Computed values

Calculations on Zn-for-Ni substitution at the (011) twin interface in MnP-type NiSi (optimal segregation site, A = 0.66 nm² per solute atom) with DFT (r2SCAN) yield a solute-to-nearest-Si distance for the Zn solute of 2.45 Å, a solute-to-nearest-Ni distance for the Zn solute of 2.54 Å, a Bader charge of the Zn solute of 0.22 e and a zinc solute atomic volume from Voronoi analysis of 13.3 Å3.